Simulation summary

- trigonal MgS (space group No. 156), -1% (0001) biaxial strain: PBE strain energy per atom 1.481 meV/atom, average in-plane stress (tensile positive) -1.036 GPa
- monoclinic ordered Ge0.25Si0.75O2 (space group No. 12), +2.4% (001) biaxial strain: rigid-ion Morse (force field) strain energy per atom 17.58 meV/atom, average in-plane stress (tensile positive) 13.22 GPa
- TiReGe (space group P-62m), +2% uniaxial strain along [11-20]: SevenNet-0 (machine-learned potential) strain energy per atom 1.751 meV/atom, σ (uniaxial, tension positive) 1.769 GPa
- trigonal Al2InSb3 (space group No. 156), under uniaxial strain of +0.5% in the [1-100] direction: PBE strain energy per atom 0.167 meV/atom, σ (uniaxial, tension positive) 0.335 GPa